Simulation summary

1. BiCdK2H in P21/m: r2SCAN+rVV10 electrons per atom (filled shells, K 3p) 6.0, band centre from the valence band top (filled shells, K 3p) -14.92 eV, electrons per atom (filled shells, Cd 4d) 10, band centre from the valence band top (filled shells, Cd 4d) -8.68 eV, electrons per atom (filled shells, Bi 6s) 1.8, band centre from the valence band top (filled shells, Bi 6s) -10.09 eV
2. C18H28N2Si2 in P-1: r2SCAN+rVV10 electrons per atom (filled shells, C 2p) 3.1, band centre from the valence band top (filled shells, C 2p) -4.53 eV
3. BiPt2BaSb in P21/m: r2SCAN+rVV10 electrons per atom (filled shells, Bi 6p) 3.6, band centre from the Fermi level (filled shells, Bi 6p) -3.40 eV, electrons per atom (filled shells, Sb 5s) 1.7, band centre from the Fermi level (filled shells, Sb 5s) -9.70 eV, electrons per atom (filled shells, Sb 5p) 3.6, band centre from the Fermi level (filled shells, Sb 5p) -3.70 eV
4. C13H9F2NO in P-1: r2SCAN+rVV10 electrons per atom (filled shells, C 2p) 2.7, band centre from the valence band top (filled shells, C 2p) -5.06 eV, electrons per atom (filled shells, H 1s) 0.7, band centre from the valence band top (filled shells, H 1s) -6.21 eV, electrons per atom (filled shells, O 2p) 4.7, band centre from the valence band top (filled shells, O 2p) -3.18 eV
5. YMn2AlO8B2 in Pc: r2SCAN+U electrons per atom (filled shells, Y 4d) 1.2, band centre from the valence band top (filled shells, Y 4d) -4.51 eV, electrons per atom (filled shells, Mn 3d) 5.2, band centre from the valence band top (filled shells, Mn 3d) -2.52 eV, electrons per atom (filled shells, Al 3p) 0.7, band centre from the valence band top (filled shells, Al 3p) -5.31 eV
6. GaPt2Sc2Ge3 in Cm: r²SCAN electrons per atom (filled shells, Ga 4p) 2.3, band centre from the Fermi level (filled shells, Ga 4p) -3.71 eV, electrons per atom (filled shells, Ge 4s) 1.4, band centre from the Fermi level (filled shells, Ge 4s) -9.09 eV, electrons per atom (filled shells, Ge 4p) 2.9, band centre from the Fermi level (filled shells, Ge 4p) -3.82 eV
7. NiPt3Zn4 in I4/mmm: r²SCAN electrons per atom (filled shells, Ni 3d) 9.1, band centre from the Fermi level (filled shells, Ni 3d) -1.43 eV, electrons per atom (filled shells, Pt 5d) 9.3, band centre from the Fermi level (filled shells, Pt 5d) -3.49 eV, electrons per atom (filled shells, Zn 3d) 10, band centre from the Fermi level (filled shells, Zn 3d) -7.41 eV
8. ZnLiP3O9 in P212121: r²SCAN electrons per atom (filled shells, Zn 3d) 10, band centre from the valence band top (filled shells, Zn 3d) -3.19 eV, electrons per atom (filled shells, P 3p) 1.1, band centre from the valence band top (filled shells, P 3p) -5.72 eV, electrons per atom (filled shells, O 2p) 5.1, band centre from the valence band top (filled shells, O 2p) -2.95 eV
9. ZnV in P21/m: r²SCAN electrons per atom (filled shells, V 3d) 4.1, band centre from the Fermi level (filled shells, V 3d) -1.44 eV, electrons per atom (filled shells, Zn 3d) 9.9, band centre from the Fermi level (filled shells, Zn 3d) -7.51 eV
10. Pd9Ta2Mg in P4/mmm: r²SCAN electrons per atom (filled shells, Ta 5d) 3.7, band centre from the Fermi level (filled shells, Ta 5d) -4.07 eV, electrons per atom (filled shells, Pd 4d) 9.3, band centre from the Fermi level (filled shells, Pd 4d) -3.89 eV
11. ordered Rb0.5Na0.5Hg2 in P6/mmm: r²SCAN electrons per atom (filled shells, Rb 4p) 6.0, band centre from the Fermi level (filled shells, Rb 4p) -12.53 eV, electrons per atom (filled shells, Hg 5d) 10, band centre from the Fermi level (filled shells, Hg 5d) -7.50 eV
12. RuV2B2 in P4/mbm: r²SCAN electrons per atom (filled shells, V 3d) 3.9, band centre from the Fermi level (filled shells, V 3d) -2.86 eV, electrons per atom (filled shells, Ru 4d) 7.1, band centre from the Fermi level (filled shells, Ru 4d) -3.95 eV, electrons per atom (filled shells, B 2p) 2.6, band centre from the Fermi level (filled shells, B 2p) -4.49 eV
13. PaCaLi2F8 in I-4: r²SCAN electrons per atom (filled shells, Pa 6d) 1.1, band centre from the valence band top (filled shells, Pa 6d) -7.62 eV, electrons per atom (filled shells, Pa 5f) 1.6, band centre from the valence band top (filled shells, Pa 5f) -2.51 eV, electrons per atom (filled shells, F 2p) 5.6, band centre from the valence band top (filled shells, F 2p) -6.53 eV
14. Ga2Ir2Ba2B in C2/m: r²SCAN electrons per atom (filled shells, Ba 5p) 5.9, band centre from the Fermi level (filled shells, Ba 5p) -13.52 eV, electrons per atom (filled shells, Ir 5d) 8.1, band centre from the Fermi level (filled shells, Ir 5d) -2.77 eV, electrons per atom (filled shells, Ga 4s) 1.5, band centre from the Fermi level (filled shells, Ga 4s) -6.08 eV
15. Tc3Np2Si4 in P21/c: r²SCAN electrons per atom (filled shells, Si 3p) 2.6, band centre from the Fermi level (filled shells, Si 3p) -3.43 eV
16. GaInMgCa in F-43m: r²SCAN electrons per atom (filled shells, Ga 4p) 2.6, band centre from the Fermi level (filled shells, Ga 4p) -2.32 eV